tetragonal PtGaSi (space group P4/nmm), (100)-oriented surface, thickness t = 10.3 Å; MVS; WF 4.74 eV
tetragonal MgCN2 (space group I-42d), boron at the carbon position, 1 of 8 replaced; DFT (r2SCAN); computed largest energy gap near the Fermi level 3.700 eV; computed energy gap between occupied and unoccupied states 0.645 eV
monoclinic Y6CuSe3S2 (space group C2/m); PET-OMat-S (machine-learned potential); polycrystalline shear modulus in the Voigt-Reuss-Hill approximation 39.86 GPa; VRH Young's modulus 100.8 GPa; Poisson's ratio from the Hill-averaged bulk and shear moduli 0.265; aggregate compressional wave velocity V_P 4.806 km s⁻¹; transverse sound velocity v_t of the polycrystalline aggregate 2.719 km s⁻¹; Debye temperature from elastic constants 316.3 K
triclinic Cd4HgS4Se (space group P1), chlorine at the sulfur position (site 4 of 4), 1 of 16 replaced; hybrid DFT (HSE06) (remark: doubtful: it includes the strain energy of another functional's geometry); substitution energy E_sub 0.31 eV
TaRh2 (space group I41/amd); PET-OMat-S (machine-learned potential); atomic volume 15.2 Å³/atom
monoclinic Pd2Au6Al (space group C2/m), (110)-oriented surface, thickness t = 11.6 Å; hybrid DFT (HSE06); density of states N(E) averaged over approximately E_F ± 0.2 eV 0.278 states/eV per atom
stishovite (SiO2), (100)-oriented surface, thickness t = 10.5 Å; DFT (r2SCAN); E_vac − E_CBM 3.47 eV [lab value: SiO2 (phase not stated): electron affinity = 0.9 eV]
monoclinic Ta5Co (space group C2/m), (100)-oriented surface, thickness t = 14.4 Å; MACE-MPA-0 (machine-learned potential); surface formation energy 2.65 J/m²
monoclinic Sc4CN (space group P2/m); DFT-PBEsol; cell length a 5.530 Å; b-axis length 3.226 Å; cell length c 5.604 Å
monoclinic Pd4Cu3InSn (space group Cm); mBEEF (remark: doubtful: it includes the strain energy of another functional's geometry); Pd4Cu3Sn2–Pd4Cu3In2 mixing energy (C2/m endmembers as reference) -1.819 meV per atom
β-MgMoO4, titanium at the molybdenum position (site 1 of 2), 1 of 4 replaced; DFT (r2SCAN); net spin magnetization integrated over the cell 2 μ_B; maximum site-projected spin moment 0.668 μ_B
cubic Rb2CdNiF6 (space group Fm-3m), iron at the nickel position, 1 of 4 replaced; DFT (r2SCAN) (remark: not the ground state); net spin magnetization integrated over the cell 10 μ_B; maximum site-projected spin moment 3.674 μ_B
monoclinic MgAgInSe3 (space group Cm), (010)-oriented surface, thickness t = 6.4 Å; TASK; E_vac − E_CBM 3.42 eV
Ga2Al4AsSb5 (space group C2), neutral Al vacancy (next to 4 Sb), 36-atom cell, from the pure elements; MACE-MPA-0 (machine-learned potential); ΔE_f 1.47 eV
orthorhombic Ir2S3 (space group Pbcn); vdW-DF2 (remark: doubtful: it includes the strain energy of another functional's geometry); formation energy per atom -0.36 eV per atom [lab value: formation enthalpy = -234 kJ/mol, or -0.485 eV/atom]
tetragonal Ba5Sr4Mg (space group P4/mmm); SevenNet-l3i5 (machine-learned potential); lowest optical phonon frequency at Γ (imaginary shown as negative) 18.59 cm^-1
monoclinic Sr5N2S2 (space group C2/m); hybrid DFT (HSE06); computed energy gap 1.67 eV
α-WO3 (space group P4/ncc), cadmium at the tungsten position, 1 of 8 replaced; DD-r²SCANH; maximum site-projected spin moment 1.156 μ_B
Au2BrI, zinc at the gold position in a sheet, 25% Zn doping; DFT-PBEsol; thickness d from the bottommost to the topmost atom 5.012 Å; average of the 6 shortest interatomic distances from the doping site 2.723 Å; change in the in-plane area per atom -11.56 %
monoclinic Ga2V2O7 (space group C2/m); DFT-PBEsol; maximum site-projected spin moment 0.758 μ_B
hexagonal LiYbPb (space group P-6m2), (11-20)-oriented surface, thickness t = 7.3 Å; SOGGA (remark: 4f levels left out); computed energy gap 0.00 eV
monoclinic NbTi2Mo2S10 (space group Cm); HSE03; computed energy gap 0.00 eV
monoclinic Co3Ni2O8 (space group C2/m), neutral nickel vacancy, 26-atom supercell, elemental reference states; DFT-PBEsol (remark: doubtful); ΔE_f 2.53 eV
rhombohedral Cd8SeTe7 (space group R3m); r²SCAN+D4 (remark: doubtful: it includes the strain energy of another functional's geometry); formation energy per atom -0.56 eV per atom